C10H18O4S2 (space group P21/c) by r2SCAN+rVV10 => mean Bader charge (C) -0.09 e, mean Bader charge (H) 0.04 e, mean Bader charge (O) -1.36 e, mean Bader charge (S) 2.79 e
α-KMo2O13P3 by r2SCAN+U => elastic constant (C46) 0.8 GPa
orthorhombic Ag3S4Si (space group Pmn2_1) by r2SCAN => colour CIELAB (L*) 41, colour CIELAB (a*) 0.00, colour CIELAB (b*) -10, colour CIELAB (C*) 11
tetragonal EuGeSc (space group I4/mmm) by r2SCAN => electrons per atom (filled shells, Ge 4s) 1.4, band centre from the Fermi level (filled shells, Ge 4s) -8.09 eV, electrons per atom (filled shells, Ge 4p) 3.3, band centre from the Fermi level (filled shells, Ge 4p) -1.83 eV
BaSn2O3 (space group C2/m) by r2SCAN+rVV10 => energy above hull 145 meV/atom, cohesive energy 4.94 eV/atom, density 5.98 g/cm³, formation energy with spin-orbit coupling -1.981 eV/atom
Y2MnIr3Ge4 (space group P-4m2) by r2SCAN => field gradient Vzz (Y) 3.52 ×10²¹ V/m², field gradient's asymmetry (Y) 0.08, field gradient Vzz (Mn) 1.18 ×10²¹ V/m², field gradient's asymmetry (Mn) 0.54, quadrupole coupling size (Mn) 9.42 MHz, highest NQR line (Mn) 2.69 MHz
rhombohedral N8Sc3Zr5 (space group R-3m) by r2SCAN => field gradient Vzz (Sc) 0.18 ×10²¹ V/m², field gradient's asymmetry (Sc) 0.80, quadrupole coupling size (Sc) 0.975 MHz, highest NQR line (Sc) 0.195 MHz
tetragonal Bi4Ca2Sn (space group I4/mmm) by r2SCAN+rVV10 => states at the Fermi level 0.45 per eV per atom